DFT results

Formula & Space group & Method & Remark & Alloy formation enthalpy from the I41md parent compounds SnMoO$_4$ and GeMoO$_4$ [meV per atom] \\
\hline
orthorhombic Ge1 Mo2 O8 Sn1 & Imm2, #44 & BLYP & not the ground state; doubtful: it includes the strain energy of another functional's geometry & 8.174 \\